Relaxed structures from a DFT study of these cases:
- W on Zn's site with added H near the interface of amorphous HfO2 on amorphous InGaZn4O7
- W on Zn's site near the interface of amorphous HfO2 on amorphous InGaZn4O7

They can include metastable forms and reference structures, such as a clean host or a free molecule. Learned potentials proposed many of the starting structures, and made any amorphous part.

A periodic cell (Ga11Hf40In11O157WZn43, charge +2), relaxed in r2SCAN:
263
Lattice="11 0 0 0 11 0 0 0 26.5684" pbc="T T T"
O 4.391 8.604 0.108
O 10.938 7.107 0.536
O 2.956 6.457 0.64
In 1.47 2.514 0.853
O 6.765 8.969 0.917
O 9.713 9.489 0.869
Zn 7.337 7.114 1.113
Zn 0.139 10.79 1.059
O 6.177 5.551 1.304
Zn 5.898 1.797 1.435
Zn 2.868 8.366 1.423
O 1.881 9.978 1.371
O 1.282 4.477 1.476
O 5.17 10.981 1.511
In 7.985 10.512 1.58
O 10.856 1.569 2.027
Zn 4.425 6.006 1.96
Zn 3.322 0.059 2.135
Zn 10.166 7.919 2.174
O 7.796 1.445 2.298
O 2.625 1.855 2.476
Zn 5.537 9.152 2.515
O 5.393 3.252 2.575
O 8.9 4.127 2.677
Zn 6.927 4.37 2.688
Ga 9.295 2.362 2.773
O 8.422 7.258 2.785
O 4.233 7.807 2.848
Zn 1.469 5.18 3.222
O 3.45 5.43 3.61
O 0.114 6.516 3.645
O 7.048 9.963 3.583
Zn 0.984 1.847 3.718
In 3.732 3.219 3.736
O 10.267 9.18 3.901
O 3.996 10.578 3.99
In 9.051 5.71 4.12
Zn 5.788 0.253 4.375
O 1.719 3.53 4.443
Zn 8.211 8.681 4.437
O 9.958 1.883 4.514
O 7.091 4.892 4.616
Ga 3.637 7.067 4.574
O 2.199 8.359 4.575
Zn 10.147 10.945 4.704
Ga 0.409 7.963 4.761
O 5.027 2.073 5.038
O 1.284 0.308 5.093
Ga 2.75 10.04 5.163
Zn 6.366 3.377 5.462
O 8.278 7.202 5.679
O 5.057 7.403 5.694
Zn 1.057 4.691 5.922
O 10.059 4.969 5.867
Zn 9.573 3.076 6.098
Zn 6.529 6.16 6.071
O 8.914 10.407 6.103
O 2.379 6.089 6.29
O 6.017 10.87 6.385
Ga 1.198 1.36 6.641
O 0.102 7.944 6.572
O 7.771 2.44 6.732
Zn 5.388 9.005 6.716
Zn 4.681 1.327 6.777
Ga 7.707 0.522 6.912
O 0.465 2.998 6.938
O 5.375 4.528 6.89
O 3.313 9.51 6.88
In 9.487 6.574 7.323
O 2.865 1.151 7.418
Zn 10.214 9.574 7.35
Zn 3.717 5.293 7.475
Zn 2.007 7.672 7.531
O 0.147 0.286 7.72
O 7.668 5.517 8.007
O 6.379 8.359 8.334
In 6.615 3.65 8.401
O 5.235 2.039 8.532
Ga 2.68 10.474 8.46
O 7.735 0.293 8.728
Zn 0.644 3.895 8.722
O 10.686 5.579 8.765
O 3.521 6.907 8.841
O 9.44 8.397 8.755
O 2.611 4.149 8.915
O 1.51 9.08 8.854
Zn 3.331 2.362 9.239
Ga 0.262 0.935 9.446
Zn 4.656 8.378 9.396
Zn 5.784 0.523 9.571
In 6.75 6.447 9.604
O 4.221 10.266 9.589
O 10.651 2.597 9.808
In 7.75 9.355 9.75
O 2.063 0.786 9.857
O 5.341 4.908 10.072
In 10.987 8.942 10.3
Zn 8.293 1.38 10.399
O 7.378 3.135 10.416
In 3.288 5.552 10.439
O 10.141 10.878 10.399
Ga 10.281 5.929 10.494
O 6.049 7.97 10.833
O 8.431 6.145 10.95
O 4.07 2.083 11.119
O 0.546 7.115 11.111
O 6.944 10.993 11.057
Zn 5.575 3.357 11.356
O 8.933 8.881 11.492
In 3.359 10.966 11.532
Zn 8.402 4.271 11.653
Zn 10.715 2.626 11.757
O 10.403 4.562 11.757
O 1.621 9.79 11.959
O 2.277 4.611 12.058
O 3.674 6.894 12.193
Zn 9.398 10.638 12.222
O 9.054 1.598 12.327
Zn 2.671 2.676 12.344
Zn 1.985 7.94 12.299
Zn 8.269 7.447 12.54
Ga 5.181 7.941 12.502
O 4.784 9.734 12.56
O 0.977 1.826 12.944
Zn 6.421 10.827 12.885
Zn 0.634 5.368 13.067
O 5.161 4.005 13.182
O 6.543 7.068 13.456
O 3.613 0.789 13.573
O 8.197 4.131 13.597
Zn 3.524 5.11 13.556
Zn 1.091 10.853 13.648
O 6.523 1.633 13.796
Ga 8.27 2.282 13.914
O 1.251 7.07 13.887
O 10.161 9.938 13.859
Zn 6.481 5.091 13.993
O 9.644 6.87 14.054
O 2.915 3.165 14.335
O 7.171 9.656 14.273
O 10.905 4.266 14.64
Zn 4.263 10.248 14.598
Hf 4.765 2.239 14.673
W 10.734 8.194 14.848
O 4.486 8.321 14.795
O 1.609 9.329 14.888
Hf 1.102 2.643 14.954
O 9.359 1.518 15.216
Hf 9.258 5.177 15.422
O 3.158 5.696 15.369
Hf 8.694 10.346 15.357
O 1.125 0.775 15.548
Hf 2.649 7.628 15.512
O 7.283 5.899 15.624
Hf 6.499 7.848 15.563
O 4.76 0.688 16.033
O 5.07 3.731 16.053
O 8.493 8.37 16.059
O 8.174 3.698 16.24
O 10.473 9.63 16.312
O 0.788 7.414 16.366
O 7.493 0.481 16.493
O 1.761 3.324 16.763
O 5.369 6.628 16.971
O 5.924 9.124 17.039
Hf 1.384 10.34 16.986
Hf 3.345 4.622 17.113
O 2.929 8.919 17.14
O 9.719 5.888 17.244
Hf 8.691 2.012 17.317
Hf 6.57 4.718 17.408
Hf 10.154 7.876 17.553
Hf 5.834 0.109 17.678
O 2.046 0.787 18.113
O 10.239 0.844 18.074
O 10.149 3.388 18.191
O 2.964 6.305 18.191
Hf 4.478 7.954 18.21
O 7.27 2.987 18.417
Hf 0.91 2.339 18.512
O 4.851 4.312 18.491
O 0.321 9.429 18.613
O 7.587 5.853 18.785
O 7.581 0.446 18.91
O 8.74 8.693 18.86
O 4.727 9.91 18.959
O 2.304 3.854 19.141
O 5.099 1.514 19.198
Hf 9.422 5.036 19.275
O 0.313 6.931 19.315
Hf 9.385 10.603 19.571
O 5.615 7.461 19.819
Hf 4.172 3.242 20.088
Hf 1.81 5.693 20.082
Hf 7.65 7.724 20.278
Hf 7.203 2.021 20.39
Hf 1.068 8.778 20.375
O 0.665 1.992 20.487
O 8.589 3.699 20.538
O 2.763 7.575 20.572
O 2.39 10.32 20.556
Hf 4.345 10.988 20.558
O 10.947 4.677 20.688
O 9.045 1.199 20.759
O 8.99 6.446 20.912
O 10.879 10.357 21.045
O 5.858 3.447 21.106
O 3.336 1.682 21.192
O 3.521 4.981 21.172
O 8.356 9.547 21.23
O 6.179 0.499 21.384
Hf 10.089 2.762 21.571
Hf 4.681 7.402 21.676
Hf 1.592 0.712 21.87
O 4.688 9.467 21.895
O 10.961 8.002 22.048
O 6.707 8.011 22.141
O 1.382 5.947 22.285
Hf 10.175 5.935 22.508
O 5.728 5.9 22.609
O 7.746 2.477 22.657
Hf 6.572 10.053 22.731
O 10.825 1.178 22.915
O 1.682 3.229 22.918
Hf 9.89 9.858 22.854
Hf 6.521 4.082 22.983
O 1.626 9.734 23.018
Hf 2.907 4.657 23.127
O 10.274 3.973 23.195
O 8.248 5.494 23.421
O 3.554 7.301 23.351
Hf 1.53 7.713 23.468
O 8.282 10.879 23.539
O 4.596 3.494 23.624
O 8.85 8.244 23.744
O 2.34 0.994 23.808
Hf 7.096 7.087 24.089
O 5.718 0.58 24.204
Hf 0.528 2.457 24.504
O 10.934 6.721 24.456
O 6.056 8.891 24.494
Hf 7.738 1.502 24.644
O 10.764 9.683 24.74
O 2.425 5.682 24.828
Hf 4.058 1.892 24.859
Zn 9.132 4.134 24.911
O 7.188 3.583 24.966
O 9.536 2.088 25.076
Hf 1.843 10.425 25.05
O 5.591 6.098 25.225
O 2.125 8.396 25.291
Hf 3.902 7.143 25.462
O 2.393 2.927 25.58
Hf 9.839 8.104 25.648
O 10.975 4.102 25.733
O 3.67 0.035 25.766
O 8.168 7.023 25.898
O 0.802 0.894 26.053
Hf 5.558 10.177 26.068
O 7.288 0.372 26.297
Zn 5.916 4.401 26.27
O 5.127 2.596 26.366
Hf 1.089 5.636 26.408

A periodic cell (Ga11Hf40In11O157WZn43, charge +3, net moment 1 μB), relaxed in r2SCAN:
263
Lattice="11 0 0 0 11 0 0 0 26.5684" pbc="T T T"
O 4.355 8.584 0.124
O 10.891 7.119 0.577
O 2.898 6.473 0.66
In 1.544 2.518 0.788
O 6.732 8.971 0.944
O 9.695 9.513 0.894
Zn 0.146 10.801 1.064
Zn 7.311 7.119 1.153
O 6.158 5.547 1.304
Zn 5.888 1.788 1.422
O 1.311 4.453 1.455
Zn 2.836 8.366 1.471
O 1.838 9.964 1.501
O 5.159 10.975 1.534
In 7.963 10.515 1.6
O 10.894 1.594 1.98
Zn 4.413 6.022 1.956
Zn 3.314 0.046 2.158
Zn 10.16 7.958 2.208
O 7.813 1.453 2.293
O 2.66 1.868 2.429
O 5.442 3.233 2.587
O 8.932 4.134 2.638
Zn 5.523 9.155 2.574
Ga 9.327 2.366 2.73
Zn 6.96 4.368 2.667
O 8.421 7.26 2.797
O 4.227 7.796 2.861
Zn 1.486 5.156 3.207
O 3.465 5.408 3.594
O 0.14 6.497 3.642
O 7.061 9.961 3.601
Zn 1.008 1.841 3.674
In 3.762 3.212 3.718
O 10.282 9.161 3.915
O 4.03 10.564 3.999
In 9.086 5.698 4.104
Zn 5.816 0.274 4.373
O 1.749 3.507 4.425
O 9.987 1.876 4.475
Zn 8.227 8.676 4.453
O 7.136 4.88 4.596
Ga 3.635 7.031 4.592
O 2.216 8.346 4.571
Zn 10.182 10.944 4.68
Ga 0.434 7.943 4.76
O 5.053 2.07 5.032
O 1.313 0.301 5.066
Ga 2.77 10.023 5.154
Zn 6.406 3.364 5.432
O 8.317 7.186 5.682
O 5.085 7.382 5.676
Zn 1.093 4.667 5.898
O 10.1 4.95 5.853
Zn 6.569 6.153 6.038
Zn 9.61 3.056 6.067
O 8.956 10.403 6.09
O 2.429 6.074 6.239
O 6.05 10.861 6.386
Ga 1.239 1.339 6.621
O 0.147 7.926 6.575
O 7.81 2.421 6.713
Zn 5.433 8.991 6.673
Zn 4.715 1.321 6.768
Ga 7.743 0.508 6.899
O 0.495 2.971 6.92
O 5.443 4.522 6.871
O 3.333 9.477 6.869
In 9.54 6.545 7.31
Zn 10.237 9.556 7.328
O 2.905 1.126 7.4
Zn 3.772 5.273 7.414
Zn 2.054 7.663 7.505
O 0.234 0.232 7.72
O 7.754 5.469 8.008
O 6.439 8.329 8.281
In 6.679 3.622 8.374
Ga 2.716 10.448 8.444
O 5.279 2.028 8.525
O 7.79 0.268 8.718
Zn 0.69 3.876 8.697
O 9.476 8.38 8.744
O 10.772 5.584 8.757
O 3.577 6.876 8.777
O 2.667 4.113 8.866
O 1.59 9.031 8.892
Zn 3.378 2.331 9.224
Zn 4.711 8.346 9.315
Ga 0.332 0.913 9.436
Zn 5.846 0.495 9.523
In 6.817 6.422 9.569
O 4.286 10.234 9.554
In 7.781 9.328 9.742
O 2.133 0.761 9.847
O 10.716 2.573 9.79
O 5.408 4.885 10.051
In 0.012 8.912 10.263
Zn 8.333 1.341 10.399
O 7.437 3.102 10.396
In 3.355 5.517 10.359
O 10.222 10.862 10.407
Ga 10.335 5.915 10.481
O 6.116 7.97 10.769
O 8.485 6.136 10.938
O 6.966 10.97 11.045
O 4.118 2.05 11.135
O 0.56 7.121 11.156
Zn 5.639 3.315 11.32
O 8.974 8.886 11.485
In 3.475 10.928 11.487
Zn 8.451 4.253 11.62
Zn 10.745 2.598 11.736
O 10.451 4.539 11.731
O 2.327 4.613 11.993
O 1.729 9.793 12.002
O 3.76 6.878 12.103
Zn 2.109 7.935 12.233
Zn 9.496 10.627 12.226
O 9.099 1.555 12.324
Zn 2.693 2.689 12.294
Ga 5.269 7.917 12.426
Zn 8.357 7.43 12.542
O 4.855 9.691 12.605
O 1.023 1.852 12.935
Zn 6.501 10.78 12.887
Zn 0.696 5.333 13.026
O 5.211 3.975 13.139
Zn 3.625 5.148 13.41
O 6.591 7.076 13.428
O 3.56 0.678 13.595
O 8.243 4.089 13.561
Zn 1.56 10.944 13.684
O 6.536 1.597 13.772
O 1.337 7.061 13.835
Ga 8.289 2.239 13.895
Zn 6.527 5.078 13.925
O 10.103 9.761 13.867
O 9.68 6.914 14.055
O 2.949 3.122 14.316
O 7.232 9.645 14.316
Hf 4.782 2.223 14.647
O 10.955 4.269 14.609
W 10.976 8.264 14.626
Zn 4.306 10.167 14.653
Hf 1.131 2.641 14.943
O 4.484 8.252 14.905
O 1.722 9.299 14.915
O 9.352 1.459 15.213
O 3.259 5.645 15.203
Hf 9.288 5.187 15.354
O 1.153 0.76 15.53
O 7.308 5.867 15.543
Hf 8.693 10.301 15.479
Hf 6.543 7.83 15.559
Hf 2.697 7.518 15.691
O 4.754 0.712 16.014
O 5.098 3.712 16.029
O 8.209 3.704 16.206
O 0.659 7.351 16.222
O 8.398 8.384 16.279
O 10.529 9.53 16.263
O 7.492 0.478 16.544
O 1.782 3.327 16.761
Hf 3.373 4.619 16.963
O 5.607 6.673 17.038
O 5.885 9.203 17.006
Hf 1.389 10.354 17.016
O 9.666 5.907 17.179
O 2.952 9.059 17.162
Hf 8.69 2.048 17.288
Hf 6.591 4.754 17.38
O 3.061 6.551 17.575
Hf 10.121 7.858 17.601
Hf 5.795 0.169 17.697
O 10.166 0.79 18.087
Hf 4.567 8.056 18.127
O 1.98 0.819 18.164
O 10.132 3.405 18.187
O 7.208 2.948 18.355
O 4.778 4.413 18.451
Hf 0.881 2.394 18.558
O 0.414 9.275 18.604
O 7.602 5.834 18.809
O 7.476 0.399 18.977
O 8.79 8.651 18.956
O 4.727 9.967 18.997
O 5.058 1.573 19.211
O 2.191 3.981 19.182
O 0.137 6.673 19.249
Hf 9.442 5.09 19.277
Hf 9.275 10.629 19.62
O 5.54 7.469 19.825
Hf 4.116 3.324 20.073
Hf 7.588 7.702 20.317
Hf 7.127 2.048 20.357
Hf 1.578 5.584 20.378
Hf 1.069 8.832 20.445
O 0.502 2.018 20.495
O 8.541 3.673 20.476
Hf 4.3 0.051 20.582
O 2.618 7.45 20.622
O 2.349 10.351 20.632
O 8.932 1.181 20.82
O 10.801 4.656 20.864
O 8.875 6.415 20.999
O 10.794 10.346 21.04
O 3.231 1.76 21.095
O 5.806 3.482 21.102
O 3.37 4.862 21.327
O 8.243 9.546 21.265
O 6.097 0.565 21.442
Hf 9.922 2.773 21.656
Hf 4.611 7.388 21.695
Hf 1.506 0.813 21.876
O 4.657 9.467 21.863
O 10.945 7.895 22.014
O 6.639 7.985 22.171
O 1.289 5.81 22.456
O 5.653 5.888 22.614
O 7.75 2.527 22.675
Hf 10.005 5.969 22.654
Hf 6.537 10.04 22.7
O 1.484 3.028 22.837
Hf 9.883 9.829 22.889
O 10.739 1.106 22.992
Hf 6.434 4.077 23.007
O 1.411 9.673 23
O 10.15 3.966 23.308
Hf 2.74 4.427 23.268
O 3.518 7.398 23.386
O 8.132 5.465 23.504
Hf 1.488 7.645 23.494
O 4.529 3.428 23.614
O 8.244 10.834 23.57
O 2.489 0.845 23.698
O 8.878 8.132 23.705
Hf 7.019 7.097 24.127
O 5.678 0.595 24.229
O 10.896 6.714 24.54
O 6.056 8.922 24.506
Hf 0.351 2.46 24.552
Hf 7.676 1.461 24.657
O 2.373 5.693 24.844
O 10.675 9.712 24.804
Hf 4.051 1.804 24.853
O 7.082 3.532 25.002
Zn 9.009 4.117 25.027
Hf 1.795 10.41 24.982
O 9.44 2.068 25.198
O 5.53 6.086 25.235
O 2.061 8.409 25.301
O 2.313 2.976 25.37
Hf 3.845 7.139 25.48
Hf 9.795 8.114 25.7
O 3.605 0.004 25.816
O 10.889 4.111 25.793
O 8.109 7.06 25.918
O 0.821 0.912 26.019
Hf 5.514 10.154 26.115
O 7.226 0.382 26.325
Zn 5.827 4.377 26.305
O 4.975 2.603 26.415
Hf 1.031 5.652 26.433

A periodic cell (Ga11Hf40In11O157WZn43, charge +3, net moment 1 μB), relaxed in r2SCAN:
263
Lattice="11 0 0 0 11 0 0 0 26.5684" pbc="T T T"
O 4.354 8.563 0.078
O 2.901 6.418 0.617
O 10.884 7.095 0.567
In 1.484 2.526 0.821
O 6.712 8.966 0.942
O 9.683 9.495 0.885
Zn 7.306 7.122 1.141
Zn 0.117 10.789 1.092
O 6.154 5.554 1.311
Zn 5.881 1.769 1.421
Zn 2.836 8.345 1.417
O 1.847 9.957 1.378
O 1.237 4.467 1.45
O 5.129 10.962 1.525
In 7.947 10.499 1.603
Zn 4.397 6.005 1.949
O 10.858 1.574 2.008
Zn 3.287 0.039 2.142
Zn 10.148 7.924 2.203
O 7.788 1.429 2.322
O 2.623 1.855 2.44
O 5.407 3.231 2.562
Zn 5.495 9.15 2.563
O 8.903 4.119 2.658
Zn 6.93 4.359 2.678
Ga 9.294 2.353 2.764
O 8.405 7.251 2.797
O 4.189 7.792 2.833
Zn 1.46 5.16 3.197
O 3.441 5.406 3.586
O 0.114 6.501 3.645
O 7.03 9.944 3.601
Zn 0.983 1.839 3.7
In 3.74 3.206 3.715
O 10.262 9.164 3.908
O 3.998 10.567 3.992
In 9.061 5.691 4.113
Zn 5.791 0.266 4.371
O 1.727 3.513 4.422
O 9.967 1.872 4.502
Zn 8.204 8.666 4.45
O 7.105 4.877 4.601
Ga 3.608 7.033 4.58
O 2.192 8.35 4.568
Zn 10.158 10.937 4.697
Ga 0.41 7.947 4.763
O 5.034 2.073 5.031
O 1.29 0.297 5.08
Ga 2.752 10.023 5.162
Zn 6.386 3.364 5.455
O 8.294 7.18 5.686
O 5.066 7.394 5.651
Zn 1.076 4.67 5.899
O 10.081 4.95 5.861
Zn 6.54 6.157 6.035
Zn 9.592 3.058 6.091
O 8.933 10.395 6.102
O 2.413 6.076 6.241
O 6.03 10.863 6.384
Ga 1.218 1.338 6.635
O 0.125 7.929 6.578
O 7.79 2.421 6.726
Zn 5.416 8.989 6.673
Zn 4.695 1.321 6.77
Ga 7.723 0.505 6.91
O 0.484 2.976 6.928
O 5.428 4.534 6.885
O 3.316 9.476 6.875
In 9.521 6.546 7.318
Zn 10.219 9.558 7.345
O 2.887 1.123 7.406
Zn 3.748 5.273 7.427
Zn 2.031 7.663 7.512
O 0.205 0.24 7.732
O 7.747 5.462 8.025
O 6.422 8.327 8.279
In 6.66 3.625 8.392
O 5.261 2.029 8.527
Ga 2.7 10.448 8.454
O 7.769 0.268 8.729
Zn 0.676 3.881 8.707
O 10.763 5.593 8.766
O 3.554 6.879 8.784
O 9.459 8.379 8.757
O 2.654 4.117 8.878
O 1.563 9.037 8.893
Zn 3.364 2.333 9.232
Zn 4.697 8.346 9.312
Zn 5.825 0.498 9.531
Ga 0.315 0.916 9.45
In 6.809 6.421 9.58
O 4.268 10.232 9.563
O 10.699 2.578 9.795
In 7.764 9.33 9.754
O 2.119 0.763 9.855
O 5.393 4.89 10.063
In 10.996 8.914 10.281
Zn 8.306 1.341 10.424
O 7.419 3.106 10.414
In 3.34 5.526 10.375
O 10.206 10.865 10.423
Ga 10.321 5.918 10.492
O 6.102 7.975 10.766
O 8.471 6.139 10.954
O 4.108 2.054 11.143
O 6.941 10.971 11.055
O 0.541 7.125 11.178
Zn 5.625 3.327 11.345
O 8.958 8.889 11.499
In 3.462 10.932 11.501
Zn 8.436 4.256 11.644
Zn 10.715 2.598 11.741
O 10.438 4.541 11.739
O 2.309 4.63 12.006
O 1.719 9.791 12.013
O 3.746 6.885 12.117
Zn 9.483 10.628 12.244
O 9.076 1.555 12.349
Zn 2.674 2.705 12.282
Zn 2.091 7.934 12.267
Ga 5.258 7.919 12.42
Zn 8.358 7.429 12.563
O 4.843 9.689 12.615
O 1.013 1.854 12.917
Zn 6.482 10.793 12.902
Zn 0.666 5.343 13.044
O 5.202 3.994 13.162
Zn 3.597 5.149 13.445
O 6.576 7.086 13.435
O 3.551 0.676 13.611
O 8.234 4.096 13.581
Zn 1.533 10.929 13.689
O 6.517 1.608 13.782
Ga 8.275 2.25 13.933
Zn 6.534 5.09 13.938
O 1.329 7.054 13.87
O 10.105 9.761 13.879
O 9.675 6.9 14.086
O 2.938 3.127 14.293
O 7.241 9.648 14.309
O 10.928 4.275 14.622
Hf 4.766 2.238 14.653
W 10.953 8.249 14.659
Zn 4.264 10.166 14.655
Hf 1.107 2.643 14.92
O 4.456 8.27 14.948
O 1.712 9.289 14.943
O 9.361 1.475 15.236
O 3.248 5.649 15.243
Hf 9.284 5.169 15.439
O 1.134 0.761 15.503
Hf 6.547 7.864 15.547
Hf 8.703 10.306 15.477
O 7.325 5.899 15.555
Hf 2.675 7.518 15.735
O 4.732 0.731 16.037
O 5.106 3.713 16.058
O 8.142 3.689 16.22
O 0.643 7.334 16.261
O 8.399 8.396 16.276
O 10.527 9.513 16.27
O 7.466 0.501 16.49
O 1.776 3.352 16.708
Hf 3.378 4.618 17.008
O 5.591 6.702 17.02
O 5.895 9.228 16.992
Hf 1.367 10.409 17.03
O 2.894 9.057 17.235
Hf 8.687 2.021 17.349
O 9.665 5.908 17.272
Hf 6.575 4.842 17.372
O 3.065 6.545 17.631
Hf 5.815 0.199 17.666
Hf 10.14 7.875 17.66
O 10.22 0.806 18.014
O 2.033 0.896 18.101
O 10.142 3.357 18.108
Hf 4.571 8.09 18.131
Hf 0.941 2.467 18.522
O 4.852 4.437 18.462
O 7.532 3.321 18.591
O 0.298 9.482 18.633
O 7.546 6 18.833
O 7.628 0.672 18.886
O 8.767 8.751 18.933
O 4.777 10 18.968
O 2.335 4.003 19.053
O 5.128 1.618 19.177
Hf 9.154 4.817 19.296
O 0.41 7.028 19.301
Hf 9.414 10.683 19.604
O 5.564 7.538 19.813
Hf 4.177 3.312 20.059
Hf 1.627 5.633 20.244
Hf 7.637 7.698 20.269
O 0.707 1.929 20.442
O 10.948 4.508 20.416
Hf 1.089 8.786 20.378
Hf 7.226 2.094 20.511
Hf 4.355 0.054 20.562
O 2.716 7.496 20.642
O 2.417 10.33 20.57
O 9.098 1.288 20.811
O 8.572 3.729 20.851
O 9.006 6.422 20.903
O 5.834 3.549 21.094
O 10.883 10.363 21.053
O 3.339 1.737 21.175
O 3.351 4.853 21.271
O 8.336 9.6 21.271
O 6.197 0.504 21.353
Hf 10.249 2.825 21.616
Hf 4.629 7.446 21.676
Hf 1.596 0.713 21.884
O 4.683 9.511 21.889
O 6.699 8.005 22.136
O 10.966 8.013 22.053
O 1.212 5.85 22.316
O 5.622 5.925 22.591
O 7.462 2.389 22.737
Hf 9.916 6.131 22.725
Hf 6.578 10.041 22.691
O 1.401 3.071 22.777
Hf 9.89 9.861 22.844
O 10.78 1.102 22.936
Hf 6.39 4.1 23.043
O 1.592 9.711 23.041
O 10.146 4.099 23.194
Hf 2.691 4.467 23.164
O 3.534 7.407 23.379
O 8.071 5.475 23.475
Hf 1.518 7.668 23.467
O 4.468 3.465 23.615
O 8.928 8.025 23.644
O 8.252 10.791 23.629
O 2.345 0.962 23.812
Hf 6.996 7.105 24.116
O 5.656 0.575 24.226
O 6.074 8.922 24.488
Hf 7.64 1.468 24.65
Hf 0.419 2.371 24.553
O 10.931 6.715 24.554
O 2.352 5.689 24.762
O 10.697 9.678 24.755
Hf 4.03 1.837 24.867
Zn 9.059 4.075 24.942
O 7.126 3.557 25.026
O 9.463 2.052 25.072
Hf 1.808 10.383 25.052
O 5.54 6.058 25.215
O 2.048 8.363 25.314
O 2.315 2.977 25.453
Hf 3.845 7.101 25.455
O 10.911 4.073 25.732
Hf 9.813 8.107 25.694
O 3.616 0.009 25.802
O 8.102 7.1 25.9
O 0.786 0.887 26.055
Hf 5.512 10.153 26.095
O 7.203 0.393 26.344
Zn 5.867 4.375 26.323
O 5.015 2.599 26.395
Hf 1.024 5.634 26.383
